Simulation summary

a 5-atom Co cluster on Ru(0001), lowest form found, unreacted with the surface | r²SCAN+rVV10 (remark: this method missed its lab check; the reference is hcp Co, though this method puts fcc lower) | ΔE per atom relative to bulk metal: 0.48 eV
La10Si8O3 (P6/mmm), r2SCAN structure | HSE06 + Boltzmann transport with a constant relaxation time (remark: the same calculation in r2SCAN missed its lab check on Hall coefficients for a constant mean free path) | initial slope dρ_H/dB of the ordinary Hall resistivity for B ∥ a at 295 K (negative if electron-like): 1.16 ×10⁻¹⁰ m³/C | initial slope dρ_H/dB of the ordinary Hall resistivity at 295 K for B ∥ c (negative if electron-like): -7.89 ×10⁻¹⁰ m³/C | orientationally averaged weak-field ordinary Hall coefficient at 295 K: -1.86 ×10⁻¹⁰ m³/C
OH-terminated amorphous SiO2 (4.1 OH nm⁻²), reaction [C2H2N3]* + Hf(NMe2)4 → NMe2* + [C2H2N3]Hf(NMe2)3 (Hf(NMe2)4 = tetrakis(dimethylamido)hafnium) at a full inhibitor layer of 1,2,4-triazole (bound by triazole + OH* → C2H2N3* + H2O; 3.4 per nm²), less one molecule per cell,, 1.45 nm² cell | r²SCAN+rVV10 (remark: not checked against measurements; one patch of a glass that a learned potential made; the slab has a lower form) | transition-state energy relative to the separated reactants: -0.79 eV | barrier height measured from the adsorbed state: 0.41 eV | reaction energy before product desorption, relative to the separated reactants: -2.08 eV | reaction energy to the fully separated products, referenced to the separated reactants: -0.82 eV
nonpolar Pbcn phase of HfO2 with 6.25% of the cations replaced by Y, 6.25% by Sc and 3.12% of the O atoms removed for charge neutrality, stress-free, one quasi-random Hf28Y2Sc2O62 cell | r²SCAN+rVV10 | effective coordination number of oxygen: 2.9 | mean interatomic distance from O to its bonded neighbors: 2.082 Å
diamond cubic Si (Fd-3m), B on Si's site next to a vacancy of Si, charge 0, spin 1/2, about Cs symmetry, nucleus: Si with 4 Si at 2.36 Å, 5.89 Å from the atom with the most spin | PBEsol on HSE06 geometries (remark: the isotropic part lacks core polarization) | ²⁹Si a_iso: -13.7 MHz | b(²⁹Si) (A∥ = a + 2b): -1.19 MHz
O at the coincidence interface of Ir(111) with N-terminated TiN(111), one solute atom per 1.02 nm², matched at 16:13 surface cells, rotated by 13.9°, TiN strained by 0.8% and 0.8% | DFT-PBEsol (remark: the same calculation in r2SCAN missed its lab check; an idealized interface, with no sites tried inside the TiN) | solute-induced change in the work of separation per solute atom in the Rice-Wang model, solute on the Ir side after fracture (negative = embrittling): -2.45 eV
gas-phase reaction AlMe2(NMe2) → AlHMe2 + MeN=CH2 | ωB97M(2)//PBE0-D3(BJ) (remark: not checked against measurements; the saddle lies below the separated products) | enthalpy of activation, ΔH‡, at T = 298 K for one step: 166.8 kJ mol⁻¹
monoclinic P21/c HfO2 with 18.8% cation-site In doping and 4.69% of O sites vacant for charge compensation, stress-free, one quasi-random Hf26In6O61 cell | DFT-PBEsol (remark: not checked against measurements) | smallest pseudocubic lattice constant: 5.148 Å | pseudocubic lattice parameter bpc, with apc ≤ bpc ≤ cpc: 5.165 Å | largest of the three pseudocubic cell lengths: 5.299 Å